Simulation summary

1. the gas-phase reaction SbMe3 + NH3 → SbMe2(NH2) + CH4: transition-state theory on ωB97M-V//PBE0-D3(BJ) (remark: not checked against measurements; the barrier from the reactants' complex may be much higher) log10 of the rate per molecule in s⁻¹ under 100 Pa of the co-reactant (200 °C) -18.6, log10 of the rate per molecule in s⁻¹ under 100 Pa of the co-reactant (300 °C) -14.7, log10 of the rate per molecule in s⁻¹ under 100 Pa of the co-reactant (400 °C) -12.0
2. gas-phase reaction TaF5 + NH3 → TaF4(NH2) + HF: transition-state theory on ωB97M-V//PBE0-D3(BJ) (remark: not checked against measurements; the saddle lies below the separated products; the barrier from the reactants' complex may be much higher) log10 of the rate per molecule in s⁻¹ under 100 Pa of the co-reactant (200 °C) -2.2, log10 of the rate per molecule in s⁻¹ under 100 Pa of the co-reactant (300 °C) -1.2, log10 of the rate per molecule in s⁻¹ under 100 Pa of the co-reactant (400 °C) -0.6
3. gas-phase reaction Ta(NMe2)5 + HF → TaF(NMe2)4 + HNMe2: transition-state theory on r²SCAN-D4//PBE0-D3(BJ) (remark: not checked against measurements; the reactants first form a complex; the barrier from the reactants' complex may be much higher) log10 of the rate per molecule in s⁻¹ under 100 Pa of the co-reactant (400 °C) 6.4
4. gas-phase reaction MoCpMe(CO)3 + H2 → MoCpH(CO)3 + CH4: transition-state theory on ωB97M-V//PBE0-D3(BJ) (remark: not checked against measurements; oxidative addition wasn't searched) log10 of the rate per molecule in s⁻¹ under 100 Pa of the co-reactant (200 °C) -17.5, log10 of the rate per molecule in s⁻¹ under 100 Pa of the co-reactant (300 °C) -13.6, log10 of the rate per molecule in s⁻¹ under 100 Pa of the co-reactant (400 °C) -10.9
5. gas-phase reaction AlMeCl2 + HF → AlFCl2 + CH4: transition-state theory on CCSD(T)//PBE0-D3(BJ) (remark: not checked against measurements; the reactants first form a complex; the barrier from the reactants' complex may be much higher) log10 of the rate per molecule in s⁻¹ under 100 Pa of the co-reactant (200 °C) 3.9, log10 of the rate per molecule in s⁻¹ under 100 Pa of the co-reactant (300 °C) 3.7, log10 of the rate per molecule in s⁻¹ under 100 Pa of the co-reactant (400 °C) 3.6
6. gas-phase reaction Sc(OtBu)3 + NH3 → Sc(NH2)(OtBu)2 + tBuOH: transition-state theory on ωB97M-V//PBE0-D3(BJ) (remark: not checked against measurements; the saddle lies below the separated products; the reactants first form a complex; the barrier from the reactants' complex may be much higher) log10 of the rate per molecule in s⁻¹ under 100 Pa of the co-reactant (200 °C) -0.2, log10 of the rate per molecule in s⁻¹ under 100 Pa of the co-reactant (300 °C) 1.3, log10 of the rate per molecule in s⁻¹ under 100 Pa of the co-reactant (400 °C) 2.3
7. gas-phase reaction B(OiPr)3 + H2S → B(OiPr)2(SH) + iPrOH: transition-state theory on ωB97M-V//PBE0-D3(BJ) (remark: not checked against measurements; the barrier from the reactants' complex may be much higher) log10 of the rate per molecule in s⁻¹ under 100 Pa of the co-reactant (200 °C) -10.7, log10 of the rate per molecule in s⁻¹ under 100 Pa of the co-reactant (300 °C) -8.4, log10 of the rate per molecule in s⁻¹ under 100 Pa of the co-reactant (400 °C) -6.8
8. gas-phase reaction InMe2Cl + H2O → InMeCl(OH) + CH4: transition-state theory on CCSD(T)//PBE0-D3(BJ) (remark: not checked against measurements; the barrier from the reactants' complex may be much higher) log10 of the rate per molecule in s⁻¹ under 100 Pa of the co-reactant (200 °C) -4.3, log10 of the rate per molecule in s⁻¹ under 100 Pa of the co-reactant (300 °C) -3.0, log10 of the rate per molecule in s⁻¹ under 100 Pa of the co-reactant (400 °C) -2.1